* gaseous WO2(OH), name: hydroxodioxotungsten: ωB97X-D3(BJ) zero-point energy 0.517 eV, lowest harmonic frequency 114 1/cm, ω$_{max}$ (harmonic) 3932 1/cm
* gaseous TeF5⁺, singlet, cation of: tellurium pentafluoride: ωB97X-D3(BJ) zero-point energy 0.345 eV, lowest harmonic frequency 99 1/cm, ω$_{max}$ (harmonic) 804 1/cm
* gaseous InMe2(OPh)⁻, doublet, anion of: dimethyl(phenoxo)indium: ωB97X-D3(BJ) zero-point energy 4.448 eV
* gaseous GaBr⁻, doublet, anion of: gallium monobromide: ωB97X-D3(BJ) zero-point energy 0.012 eV, vibrational wavenumber in the harmonic approximation 189 1/cm
* gaseous TaH2Cl3⁺, doublet, rearranged, cation of: trichlorodihydridotantalum: ωB97X-D3(BJ) zero-point energy 0.505 eV, lowest harmonic frequency 84 1/cm, ω$_{max}$ (harmonic) 4044 1/cm
* gaseous SiMe(OMe)3⁺, doublet, cation of: trimethoxy(methyl)silane: ωB97X-D3(BJ) zero-point energy 4.462 eV
* gaseous Mo(OEt), name: ethoxomolybdenum: ωB97X-D3(BJ) zero-point energy 1.896 eV
* gaseous HfCpMe3⁻, doublet, anion of: (cyclopentadienyl)trimethylhafnium: ωB97X-D3(BJ) (remark: the ion is at best metastable) zero-point energy 5.022 eV
* gaseous MoCpH(CO)3⁺, doublet, cation of: tricarbonyl(cyclopentadienyl)hydridomolybdenum: ωB97X-D3(BJ) zero-point energy 3.214 eV
* gaseous HfH⁺, singlet, cation of: hafnium monohydride: ωB97X-D3(BJ) zero-point energy 0.118 eV, vibrational wavenumber in the harmonic approximation 1903 1/cm
* gaseous GaH2(NEt2)⁻, doublet, anion of: (diethylamido)dihydridogallium: ωB97X-D3(BJ) (remark: the ion is at best metastable) zero-point energy 4.088 eV
* gaseous GeCl2(OEt)⁺, singlet, cation of: dichloro(ethoxo)germanium: ωB97X-D3(BJ) zero-point energy 2.024 eV
* gaseous BiPh⁺, doublet, cation of: phenylbismuth: ωB97X-D3(BJ) zero-point energy 2.465 eV
* gaseous ZnMeBr⁺, doublet, cation of: bromo(methyl)zinc: ωB97X-D3(BJ) zero-point energy 0.917 eV, lowest harmonic frequency 46 1/cm, ω$_{max}$ (harmonic) 3222 1/cm
* gaseous Sb(OMe), name: methoxoantimony: ωB97X-D3(BJ) zero-point energy 1.120 eV, lowest harmonic frequency 104 1/cm, ω$_{max}$ (harmonic) 3118 1/cm
* gaseous ReH⁺, sextet, cation of: rhenium monohydride: ωB97X-D3(BJ) zero-point energy 0.131 eV, vibrational wavenumber in the harmonic approximation 2118 1/cm
* gaseous SnCl3(OH)⁺, doublet, cation of: trichloro(hydroxo)tin: ωB97X-D3(BJ) zero-point energy 0.455 eV, lowest harmonic frequency 94 1/cm, ω$_{max}$ (harmonic) 3700 1/cm
* gaseous BOF2⁻, singlet, anion of: difluorooxoboron: ωB97X-D3(BJ) zero-point energy 0.320 eV
* gaseous Sr(O2CH)2⁻, doublet, anion of: bis(formato)strontium: ωB97X-D3(BJ) zero-point energy 1.236 eV
* gaseous Pt(allyl)2, name: bis(allyl)platinum: ωB97X-D3(BJ) zero-point energy 3.896 eV
* gaseous RuCpEt(CO), name: carbonyl(cyclopentadienyl)(ethyl)ruthenium: ωB97X-D3(BJ) zero-point energy 4.325 eV
* gaseous AsCl2⁻, singlet, anion of: arsenic dichloride: ωB97X-D3(BJ) (remark: a ground state's spin is unsure) zero-point energy 0.051 eV
* gaseous V(OMe)2, name: dimethoxovanadium: ωB97X-D3(BJ) zero-point energy 2.267 eV
* gaseous Mg(O2CH), name: (formato)magnesium: ωB97X-D3(BJ) zero-point energy 0.644 eV, lowest harmonic frequency 264 1/cm, ω$_{max}$ (harmonic) 3072 1/cm